First-principles data

1. Ca3FeAs3 [Pnma]: r²SCAN crystal density 3.95 g cm⁻³, formation energy ΔEcp relative to the most competing phases 16 meV/atom, cohesive energy of the solid 3.88 eV atom⁻¹
2. Rb₂NaGaSb₂ [Ibam]: r2SCAN+rVV10 crystal density 4.12 g cm⁻³, formation energy ΔEcp relative to the most competing phases -34 meV/atom, cohesive energy of the solid 2.47 eV atom⁻¹
3. YB6 [Pm-3m]: r²SCAN highest zone-centre vibrational wavenumber excluding the longitudinal-optical (LO) shift 1347 cm-1, lowest optic-mode frequency ω_opt,min 117 cm-1, root-mean-square vibrational frequency 705 cm-1
4. NaZnGaN2 [P3m1], temperature: 300: r²SCAN phonon MFP at 50% of cumulative κL at room temperature from the Boltzmann transport equation with r2SCAN 12.6 nm